With DFT-r2SCAN, we obtain for Ag2GeO3 [P2_12_12_1, no. 19] an electron mass (along c) of 0.36 m_e, an electron mass (along a) of 0.52 m_e and an electron mass (along b) of 0.81 m_e.
Calculations on Ba2NiNpS5 [Cmc21] with r²SCAN+rVV10 yield a largest spin moment within a sphere of 2.91 μB and a best other order less best altermagnet of -16 meV per magnetic atom.
With DFT-r2SCAN, we obtain for Ni4Pt [I4/m] an elastic constant (C11) of 333 GPa, an elastic constant (C12) of 155 GPa, an elastic constant (C13) of 183 GPa, an elastic constant (C33) of 303 GPa, an elastic constant (C44) of 125 GPa and an elastic constant (C66) of 102 GPa.
With DFT-r2SCAN, we obtain for Y3Mn2Ni7 [R-3m] a bulk modulus of 125 GPa.
Calculations on C5H5NO3SZn [P2_1/c, no. 14] with r²SCAN+rVV10 yield an electron mass (along a) of 1.3 m_e, an electron mass (along b) of 9.7 m_e and an electron mass (normal to the ab plane) of 23 m_e.
Calculations on MgAl4S7 [Pmn2_1, no. 31] with DFT-HSE06 yield a calculated least direct gap of 4.08 eV and a calculated band gap with spin-orbit coupling of 4.06 eV.
Calculations on LaYZnAl [F-43m, no. 216] with DFT-r2SCAN yield a unscreened plasma energy of free electrons of 3.24 eV, a lowest plasmon of 12.28 eV, a sunlight absorbed by an opaque piece of 43 %, a daylight through a 10 nm film of 19 % and a mean interband ε2 from 800 to 2500 nm of 27.
With r²SCAN+rVV10 shifted to the HSE06 gap, we obtain for C11H18N2O2 [P-1] an onset of direct absorption at 1 per μm of 5.95 eV, a calculated onset above band gap of 0.05 eV, an onset of direct absorption at 10 per μm of 6.04 eV, a direct absorption at 589 nm of 0.00 per μm and an efficiency of an ideal solar cell 0.5 μm thick by direct absorption of 0.0 %.